Pb4CdS3Se2 (space group I4mm, tetragonal) | HISS (remark: without LO-TO splitting) | highest optical phonon frequency at Γ: 237 cm-1
LaAgZn2 (space group R3m, rhombohedral) | vdW-DF-C09 | ΔEf: -0.21 eV per atom
Hf2Si (space group I4/mcm, tetragonal), +2.4% biaxial strain in the (001) plane | PBEsol | computed bandgap energy: 0.00 eV
K2TlInO4 (space group P2/m, monoclinic) | PBEsol | static relative permittivity: 12.0
TaTiWMo (space group F-43m) | PET-OMAD-S (machine-learned potential) | incompressibility: 196 GPa
PtNiAgAl3 (space group P4mm, tetragonal) | HSE06 | ΔEf: -0.62 eV per atom
Mg3Zn2Cu (space group Cmmm, orthorhombic) | LDA | density of states N(E) averaged over approximately EF ± 0.2 eV: 0.291 states/eV per atom
HgTe (space group F-43m), -2.4% biaxial strain in the (001) plane | PET-MAD-S 1.6+D3(BJ) (machine-learned potential) | lowest zone-centre optic mode frequency (negative when imaginary): 106.8 cm-1 | mean κ_lat (T = 300 K): 1.179 W/m-K | basal-plane (⊥ c) lattice thermal conductivity at T = 300 K: 1.137 W/m-K | lattice thermal conductivity parallel to c (300 K): 1.264 W/m-K | lattice thermal conductivity (κxx + κyy + κzz)/3 at 300 K with one isotope per element: 1.183 W/m-K; vs measured: HgTe (F-43m): thermal conductivity 2 W/(m K) (298 K, undoped); unstrained HgTe (sphalerite, F-43m): thermal conductivity 2 W/(m K) (300 K)
HfAu (space group P4/nmm, tetragonal), on the lattice of TaAu | PBEsol (remark: without LO-TO splitting) | highest optical phonon frequency at Γ: 175 cm-1
Cd6TeS5 (space group P1, triclinic) | PET-OMat-S (machine-learned potential) | polycrystalline transverse sound velocity: 1.966 km s⁻¹ | Debye temperature derived from elastic moduli: 225.8 K
ferroelectric LiTaO3 (space group R3c, rhombohedral) | PBEsol (remark: without LO-TO splitting) | highest optical phonon frequency at Γ: 903 cm-1
Mg2Cd3SSe4 (space group Imm2) | HSE06 | computed bandgap energy: 2.31 eV